Simulation summary

[transition-state theory on ωB97M-V//r²SCAN+rVV10] dried amorphous SiO2, with strained, exposed Si and 1.4 free OH per nm², reaction Ge2H6 → Ge2H5* + H* (with the H going to the surface's O, opening one of the surface's Si-O bonds), 1.45 nm² cell, gas at 10 Pa (remark: r2SCAN+rVV10 missed its lab check on sticking probabilities; one patch of a glass that a learned potential made; the slab has a lower form): log10 of the net rate per site in s⁻¹, ignoring competing reactions (150 °C) = -11.9, log10 of the net rate per site in s⁻¹, ignoring competing reactions (250 °C) = -9.5, log10 of the net rate per site in s⁻¹, ignoring competing reactions (350 °C) = -7.8, log10 of the net rate per site in s⁻¹, ignoring competing reactions (450 °C) = -6.5